Calculated properties

NiSBr, sheet, on the lattice of CrSBr by DFT-PBE -> DOS within ~0.2 eV of E_F 0.603 states/eV per atom
LuHf2Zr [Pmm2] by WC -> DOS within ~0.2 eV of E_F 0.770 states/eV per atom, mean carrier speed at the Fermi energy 2.897 10⁵ m/s
AlB4Cr3 [Pmmm, #47], +3% uniaxial strain along [010], other dimensions held by DFT-PBEsol -> DOS within ~0.2 eV of E_F 0.499 states/eV per atom, strain energy per atom 12.82 meV per atom, uniaxial stress (tension positive) 15.74 GPa
ErGa2 [P6/mmm, #191] by DFT-r2SCAN (remark: doubtful: it relaxed to a cell whose proportions differ from the given one's by over 8%) -> DOS within ~0.2 eV of E_F 1.740 states/eV per atom, mean carrier speed at the Fermi energy 1.536 10⁵ m/s, spin polarisation in the vicinity of the Fermi level -79.96 %, maximum spin magnetic moment on a single atom 2.574 μ_B
Fe2OS [R-3m, #166], on the lattice of Co2OS by DFT-PBEsol (remark: doubtful) -> DOS within ~0.2 eV of E_F 0.479 states/eV per atom
NbPtSe2Te2 [P2/m], at 2 GPa by DFT (LDA) -> DOS within ~0.2 eV of E_F 0.734 states/eV per atom
fluorite-type cobalt disilicide, +1.5% uniaxial strain along [110] by DFT-PBE -> DOS within ~0.2 eV of E_F 0.334 states/eV per atom, mean carrier speed at the Fermi energy 7.527 10⁵ m/s
Sr2N [R-3m], +0.5% uniaxial strain along [0001] by DFT-r2SCAN -> DOS within ~0.2 eV of E_F 0.288 states/eV per atom, mean carrier speed at the Fermi energy 5.168 10⁵ m/s, strain energy per atom 0.090 meV per atom, uniaxial stress (tension positive) 0.231 GPa
SrZrCo4Ge4 [C2/m], +1.5% biaxial strain in the (010) plane by DFT-PBEsol -> DOS within ~0.2 eV of E_F 0.656 states/eV per atom, strain energy per atom 4.413 meV per atom, direction-averaged in-plane stress σ_ip (positive for tension) 3.128 GPa
Co2PdNi [P-6m2] by DFT-PBE -> DOS within ~0.2 eV of E_F 1.086 states/eV per atom, mean carrier speed at the Fermi energy 2.994 10⁵ m/s, spin polarisation in the vicinity of the Fermi level -70.72 %, maximum spin magnetic moment on a single atom 1.832 μ_B, free-carrier plasma energy averaged over all directions 6.012 eV, ab-plane unscreened plasma frequency 6.377 eV
HfS4W [P-6m2, #187] by PBE+D3(BJ) (remark: doubtful) -> DOS within ~0.2 eV of E_F 0.152 states/eV per atom
Pt2SiTa [Pmc21, #26], -0.75% uniaxial strain along [001] by DFT-PBE -> DOS within ~0.2 eV of E_F 0.482 states/eV per atom, strain energy per atom 0.239 meV per atom, uniaxial stress (tension positive) -0.928 GPa
Co2Pt2GaGe [P-6m2], on the lattice of Co2Pt2SiGe by DFT-PBE -> DOS within ~0.2 eV of E_F 0.791 states/eV per atom, spin polarisation in the vicinity of the Fermi level -38.08 %, maximum spin magnetic moment on a single atom 0.970 μ_B
ordered Si0.5Ge0.25Sn0.25 [P3m1, #156], +1.6% uniaxial strain along [11-20], other dimensions held by DFT-r2SCAN -> DOS within ~0.2 eV of E_F 0.025 states/eV per atom
AuBiNiSn [P3m1, #156] by DFT-r2SCAN -> DOS within ~0.2 eV of E_F 0.452 states/eV per atom, mean carrier speed at the Fermi energy 7.642 10⁵ m/s
AuCuO2 [R-3m, #166], on the lattice of LaCuO2 by DFT-PBEsol -> DOS within ~0.2 eV of E_F 0.676 states/eV per atom, mean carrier speed at the Fermi energy 2.795 10⁵ m/s
CuAl2 [P-3m1] by DFT-PBEsol -> DOS within ~0.2 eV of E_F 0.244 states/eV per atom, free-carrier plasma energy averaged over all directions 7.562 eV, ab-plane unscreened plasma frequency 8.263 eV, c-axis unscreened plasma energy 5.918 eV, mean ρ_0 × λ over crystal directions 10.18 10⁻¹⁶ Ω m², (ρλ)_ab 8.997 10⁻¹⁶ Ω m²
fcc chromium by DFT-PBE -> DOS within ~0.2 eV of E_F 1.838 states/eV per atom, mean carrier speed at the Fermi energy 3.196 10⁵ m/s
trizinc diantimonide [Pn-3m, #224] by DFT-PBEsol (remark: doubtful) -> DOS within ~0.2 eV of E_F 0.284 states/eV per atom
PbPd2Y2 [P4/mbm, #127], +1% uniaxial strain along [001] by DFT-PBEsol (remark: doubtful) -> DOS within ~0.2 eV of E_F 0.559 states/eV per atom, strain energy per atom 0.532 meV per atom
Pb2Pd [I4/mcm, #140] by WC -> DOS within ~0.2 eV of E_F 0.504 states/eV per atom
ordered Zn0.5Cd0.5O [P4/mmm, #123] by DFT-r2SCAN -> DOS within ~0.2 eV of E_F 0.046 states/eV per atom
SeSnTe [P63mc, #186] by vdW-DF-cx -> DOS within ~0.2 eV of E_F 0.627 states/eV per atom
CrN2Zr [P4/mmm, #123], on the lattice of ZrTiN2 by DFT-r2SCAN -> DOS within ~0.2 eV of E_F 0.318 states/eV per atom, mean carrier speed at the Fermi energy 6.031 10⁵ m/s, spin polarisation in the vicinity of the Fermi level 40.03 %, maximum spin magnetic moment on a single atom 3.140 μ_B